Simulation summary

Crystal, Symmetry, Theory, Calculated band-gap energy [eV]
BaSe₄ThTl₂, P2/m, HSE06, 1.83
BaNi₂Rh, R3m, r2SCAN, 0.00